First-principles data

PBEsol predicts that Sc₃B₂N₃ (Cmmm, no. 65) has an average linear CTE at 300 K from full quasi-harmonic PBEsol calculations of 7.7 10⁻⁶/K and a PBEsol percentage of the other modes' thermal expansion cancelled at 300 K by phonons that stiffen on expansion of 0.0 %.
PBEsol gives Ga5Si11As4 (R3m) an average linear CTE at 300 K from full quasi-harmonic PBEsol calculations of 3.1 10⁻⁶/K and a PBEsol percentage of the other modes' thermal expansion cancelled at 300 K by phonons that stiffen on expansion of 45 %.
PBEsol, fully quasi-harmonic predicts that LuTiN2 (R-3m) has an average linear CTE at 300 K from full quasi-harmonic PBEsol calculations of 8.3 10⁻⁶/K.
PBEsol predicts that Zr₃N₂ (Fddd, no. 70) has an average linear CTE at 300 K from full quasi-harmonic PBEsol calculations of 5.9 10⁻⁶/K and a PBEsol percentage of the other modes' thermal expansion cancelled at 300 K by phonons that stiffen on expansion of 0.0 %.
PBEsol predicts that GaAlSb2 (P-4m2) has an average linear CTE at 300 K from full quasi-harmonic PBEsol calculations of 5.6 10⁻⁶/K and a PBEsol percentage of the other modes' thermal expansion cancelled at 300 K by phonons that stiffen on expansion of 26 %.
PBEsol gives LuCuAs₂ (P4/nmm, no. 129) an average linear CTE at 300 K from full quasi-harmonic PBEsol calculations of 15.3 10⁻⁶/K and a PBEsol percentage of the other modes' thermal expansion cancelled at 300 K by phonons that stiffen on expansion of 0.0 %.
PBEsol gives Th₃Bi₄ (I4̄3d, no. 220) an average linear CTE at 300 K from full quasi-harmonic PBEsol calculations of 10.6 10⁻⁶/K and a PBEsol share of the thermal expansion from γ > 0 modes offset by γ < 0 modes at 300 K of 0.0 %.
PBEsol predicts that PdP3 (Im-3) has an average linear CTE at 300 K from full quasi-harmonic PBEsol calculations of 8.1 10⁻⁶/K and a PBEsol percentage of the other modes' thermal expansion cancelled at 300 K by phonons that stiffen on expansion of 0.0 %.
PBEsol gives Mg₂Zn₂Mo₅N₉ (P6̄m2, no. 187) an average linear CTE at 300 K from full quasi-harmonic PBEsol calculations of 6.7 10⁻⁶/K and a PBEsol percentage of the other modes' thermal expansion cancelled at 300 K by phonons that stiffen on expansion of 0.0 %.
PBEsol, fully quasi-harmonic predicts that Zr₂TaCN₂ (R3m, no. 160) has an average linear CTE at 300 K from full quasi-harmonic PBEsol calculations of 5.5 10⁻⁶/K.
PBEsol predicts that Hf₃Ta₂Ga₃H (P6₃/mcm, no. 193) has an average linear CTE at 300 K from full quasi-harmonic PBEsol calculations of 9.7 10⁻⁶/K and a PBEsol percentage of the other modes' thermal expansion cancelled at 300 K by phonons that stiffen on expansion of 0.0 %.
PBEsol, fully quasi-harmonic predicts that LiSrBi (P4/nmm) has an average linear CTE at 300 K from full quasi-harmonic PBEsol calculations of 22.0 10⁻⁶/K.